Calculated properties

DFT (r2SCAN) gives tetragonal intermetallic Sc₉Mg₅Ni₄ (P4/mmm) a 450 nm reflectance of 53 %, a 550 nm reflectance of 51 %, a 633 nm reflectance of 49 % and a 650 nm reflectance of 50 %. DFT (r2SCAN) gives monoclinic intermetallic La₃Pd₂In₃ (C2/m) a 450 nm reflectance of 47 %, a 550 nm reflectance of 57 %, a 633 nm reflectance of 59 % and a 650 nm reflectance of 59 %.